Bi$_{4}$Ta$_{2}$O$_{11}$ (bismuth tantalum oxide) (P$\bar{1}$) by an optimally tuned hybrid (PBE-based) → SR exact-exchange weight from optimal tuning 21.7 %, spread Ω of the Wannier function used in the optimal tuning 1.19 Å²
BaCuVO$_{3}$(PO$_{4}$) (Pnma) by r2SCAN+U → bulk elastic modulus 90 GPa
Mg$_{2}$Ge$_{3}$O$_{8}$ (C2/m) by Boltzmann equation in r2SCAN → proportion of κ$_{L}$ due to wave-like phonon tunnelling at 300 K (Boltzmann equation, r2SCAN) 2.52 %, ratio of maximum to minimum directional lattice thermal conductivity at 300 K from the Boltzmann transport equation with the r2SCAN functional 1.72, minimum over directions of the r2SCAN lattice thermal conductivity (LTC) at 300 K 14.27 W/(m·K), average phonon linewidth-to-frequency ratio at 300 K from the Boltzmann transport equation with r2SCAN 1.39 %, κ$_{l}$,avg (300 K, phonon BTE, r2SCAN) 19.14 W/(m·K)
Ca2Ni(OH)6 (P21/c) by derived from displacements and Berry phases for the dielectric response (r2SCAN+U) → lowest IR-active phonon frequency 123 cm⁻¹
ordered Mg$_{0.8}$Cd$_{0.2}$Te (R3m) by r2SCAN → magnetic moment per atom 0.00 μB per atom
Al$_{2}$GeTe (P$\bar{4}$m2) by HSEsol (remark: without LO-TO splitting) → highest Γ-point phonon frequency 385 cm⁻¹
La$_{4}$Sn$_{2}$O (lanthanum tin oxide) (I4/mmm) by r2SCAN, for the best-conducting or the mean polarisation (remark: above a zero of ε1 at 0.47 eV that is too damped to count) → energy of the lowest-lying plasmon mode for the most conducting or the mean polarization 8.61 eV
cubic Hf3N4 (I-43d) by DD-r2SCANH with spin-orbit coupling → calculated band gap E$_{g}$ 1.84 eV; vs lab value: band gap = 1.8 eV (cubic (c-Hf3N4))